optB88-vdW//rev-vdW-DF2 gives HCHO adsorbed on Mo(110) precovered with 4.5 N(CH3)2 per nm² (1.12 nm² cell) (remark: the same calculation in rev-vdW-DF2 missed its lab check on clean surfaces; the layer rearranges into a higher form than its reference, and a lower one may exist) a surface binding energy of the adsorbate, Eb (negative if bound) of -1.94 eV and a weakening of adsorption relative to the clean surface (positive if weaker) of 0.39 eV.
rev-vdW-DF2 predicts that H2 on acac-precovered Ru(10-15) (2.4 acac/nm²) (1.69 nm² cell, acac: acetylacetonate) (remark: this method missed its lab check on clean surfaces; it may split as it lands) has a surface binding energy of the adsorbate, Eb (negative if bound) of -0.51 eV.